Calculations on Cu2WS2Se2 (Fmm2) (external pressure of 2 GPa) with PBE+D3(BJ) yield a longest Se–neighbour distance in the first coordination sphere of 2.414 Å and a volume strain εV of -5.657 %.